Q: What does DD-PBE0 on HSE06 geometries give for the iron–phosphorus complex (Fe_Ga–P_N) in alpha-GaN (charge 0, spin 5/2, about C3v symmetry, nucleus: N with 3 Ga at 1.94 Å and 1 Fe at 1.95 Å, 1.95 Å from the atom with the most spin, mean of 3 alike)?
A: The ¹⁴N Fermi contact hyperfine constant is 4.16 MHz, the dipolar hyperfine coupling T of ¹⁴N (A∥ = A_iso + 2T) is 0.90 MHz, the ¹⁴N nuclear quadrupole coupling constant is -1.16 MHz and the Voronoi spin population of the atom is 0.173 electrons.

Task: estimate the HSE06 hybrid DFT result for Mg on Al's site next to O on N's site in wurtzite AlN (P63mc) (charge +1, spin 1/2, about Cs symmetry, nucleus: N with 4 Al at 1.88 to 1.90 Å, 2.92 Å from the atom with the most spin).
Answer: ¹⁴N Fermi contact hyperfine constant 2.17 MHz, dipolar hyperfine coupling T of ¹⁴N (A∥ = A_iso + 2T) 3.33 MHz, ¹⁴N nuclear quadrupole coupling constant 0.43 MHz, quadrupolar asymmetry parameter ηQ 0.08, Voronoi spin population of the atom 0.059 electrons and s contribution to the site's PAW-sphere spin magnetisation 0.002 electrons

Q: What does PBEsol on HSE06 geometries give for the beryllium–silicon complex (Be_B–Si_B) in h-BN (P6_3/mmc, no. 194) (at the measured lattice, charge +1, spin 1/2, about C1 symmetry, nucleus: N with 3 B at 1.42 to 1.45 Å, 2.45 Å from the atom with the most spin)?
A: The ¹⁴N Fermi contact hyperfine constant is 0.58 MHz, the dipolar hyperfine coupling T of ¹⁴N (A∥ = A_iso + 2T) is 1.78 MHz, the ¹⁴N nuclear quadrupole coupling constant is -0.63 MHz and the Voronoi spin population of the atom is 0.035 electrons.

Q: What does HSE06 hybrid DFT give for the aluminum–magnesium complex (Al_Si–Mg_Si) in β-Si3N4 (charge 0, spin 1/2, about C1 symmetry, nucleus: N with 2 Si at 1.63 to 1.66 Å and 1 Mg at 1.92 Å, 3.07 Å from the atom with the most spin)?
A: The ¹⁴N Fermi contact hyperfine constant is 2.64 MHz, the dipolar hyperfine coupling T of ¹⁴N (A∥ = A_iso + 2T) is 1.72 MHz, the ¹⁴N nuclear quadrupole coupling constant is 1.37 MHz, the quadrupolar asymmetry parameter ηQ is 0.65, the Voronoi spin population of the atom is 0.031 electrons and the s contribution to the site's PAW-sphere spin magnetisation is 0.001 electrons.